DFT results

(110)-oriented Li$_2$CdTl surface (F$\bar{4}$3m), 4.8-Å-thick slab; LDA; theoretical E$_{gap}$ 0.00 eV
YAl3N4 (Pm-3m); LC-ωPBE; theoretical E$_{gap}$ 8.21 eV
(110)-oriented Fe$_3$Al$_2$B$_2$ surface (Cmmm), 14.2-Å-thick slab; optB88-vdW; theoretical E$_{gap}$ 0.00 eV
(100)-oriented CaNiAgGe surface (P4/nmm), 3.9-Å-thick slab; HSE; theoretical E$_{gap}$ 0.00 eV
Ag2Cu2TeO6 (C2/m); HSEsol (remark: not the ground state); theoretical E$_{gap}$ 2.05 eV
IrCu, film, in (110) orientation,, thickness ≈ 8 Å, indexed as {110} in the underlying tetragonal cell, Ag substituted for the outermost Cu; HSE; theoretical E$_{gap}$ 0.00 eV
Pb$_2$RuBiO$_6$, film, in (001) orientation,, thickness: approx. 8 Å, indexing: ordered cell, substitution: Sn for outermost Pb; r²SCAN; theoretical E$_{gap}$ 0.24 eV
Fe5Ni6Ga (C2/m); HSE; theoretical E$_{gap}$ 0.00 eV
(100)-oriented YCuSb$_2$ surface (P4/nmm), 8.5-Å-thick slab; HSE; theoretical E$_{gap}$ 0.00 eV
Mg$_2$VI$_6$ (C2/m); HSE06+D3(BJ); theoretical E$_{gap}$ 3.74 eV
(010)-oriented OsTe$_2$ surface (Pnnm), 16.0-Å-thick slab; HSEsol; theoretical E$_{gap}$ 0.25 eV
Sc$_2$Cu$_2$Zn$_3$ (C2/m); HSE12s; theoretical E$_{gap}$ 0.00 eV
(001)-oriented Rb$_3$Cd$_2$Cl$_7$ surface (I4/mmm), 13.1-Å-thick slab; r²SCAN+D4; theoretical E$_{gap}$ 3.22 eV
NbW$_2$CrN$_2$ (P4mm); GGA-PBEsol; theoretical E$_{gap}$ 0.00 eV
VBiO$_3$ (Pnma); HSE; theoretical E$_{gap}$ 1.85 eV
Ni3AuSn6 (R-3m), (11-20) surface, 4.3 Å film; HSE; theoretical E$_{gap}$ 0.00 eV
Li$_8$S$_3$O (Pm$\bar{3}$m); AM05; theoretical E$_{gap}$ 2.98 eV
IrIn2O6 (Pnnm), (100) surface, 10.0 Å film; HISS+SOC; theoretical E$_{gap}$ 0.00 eV
(11$\bar{2}$0)-oriented BaAgBi surface (P$\bar{6}$m2), 12.2-Å-thick slab; LDA; theoretical E$_{gap}$ 0.00 eV
HgZn2S2Se (P3m1), (11-20) surface, 4.0 Å film; HSE; theoretical E$_{gap}$ 2.97 eV
ZrPtIn$_2$ (P4/mmm); HSE; theoretical E$_{gap}$ 0.00 eV
Mg5Cu (P-62m), (10-10) surface, 18.4 Å film; HSE; theoretical E$_{gap}$ 0.00 eV
LaBi$_3$, film, in (100) orientation,, film thickness ca. 9 Å, Miller indices {110} referred to the underlying tetragonal lattice; HSE; theoretical E$_{gap}$ 0.00 eV
(010)-oriented Ti$_2$Nb$_3$N$_5$ surface (C2/m), 4.3-Å-thick slab; BLYP; theoretical E$_{gap}$ 0.00 eV